beta-TiFeH in #51, double counting: fixed, kelvin: 600; PBEsol+DMFT at 600 K with a fixed double counting, paramagnetic; paramagnet's gap by DMFT: 0.0 eV; mass enhancement by DMFT: 1.8; electronic heat capacity coefficient γ by DMFT, per formula unit: 9.6 mJ/(mol K²); paramagnet's largest lasting local moment along one axis by DMFT: 0.6 μB; largest instantaneous local moment along one axis by DMFT: 1.78 μB
CoThTe3 in Cmcm, double counting: fixed, kelvin: 600; PBEsol+DMFT at 600 K with a fixed double counting, paramagnetic; paramagnet's gap by DMFT: 0.0 eV; mass enhancement by DMFT: 2.9; electronic heat capacity coefficient γ by DMFT, per formula unit: 25.6 mJ/(mol K²); paramagnet's largest lasting local moment along one axis by DMFT: 0.9 μB; largest instantaneous local moment along one axis by DMFT: 1.56 μB
Ba2Ti2O5 in #123, double counting: fixed, kelvin: 600; PBEsol+DMFT at 600 K with a fixed double counting, paramagnetic; paramagnet's gap by DMFT: 0.0 eV; mass enhancement by DMFT: 1.5; electronic heat capacity coefficient γ by DMFT, per formula unit: 21.1 mJ/(mol K²); paramagnet's largest lasting local moment along one axis by DMFT: 0.3 μB; largest instantaneous local moment along one axis by DMFT: 1.35 μB
Li2Mn3N3 in Pmmn, double counting: following, kelvin: 600; PBEsol+DMFT at 600 K, paramagnetic; paramagnet's gap by DMFT: 0.0 eV; paramagnet's largest lasting local moment along one axis by DMFT: 3.8 μB; largest instantaneous local moment along one axis by DMFT: 4.02 μB